Simulation summary

When intragranular diffusion of Re in bulk Ru is calculated with PBEsol (remark: the same calculation in r2SCAN missed its lab check), the relative energy of substitutional Re, referenced to the most stable Re state there is 0.00 eV and the energy difference between the substitutional Re–vacancy pair on Ru sites and the most stable state of Re there is 3.06 eV.